Calculated properties

When ZrMo3S6Te2 (P3m1) is calculated with r²SCAN+D3(BJ), the mean atomic volume is 20.6 Å3/atom.

We ran PBEsol on Ta2NiAl3 (P63/mmc) and found that its DOS near EF (about ±0.4 eV) is 0.447 states/eV per atom, its GH is 125.6 GPa, its E_VRH is 305.7 GPa, its elastic stiffness constant C11 is 340.9 GPa, its elastic stiffness constant C12 is 81.31 GPa and its elastic stiffness constant C13 is 103.5 GPa.

We ran r²SCAN+D3(BJ) on KLiGa2S4 (I-4) (remark: doubtful: it includes the strain energy of another functional's geometry) and found that its heat of formation is -1.20 eV/atom.

We ran PBEsol on CuYGe (P63mc) and found that its mean atomic volume is 18.3 Å3/atom.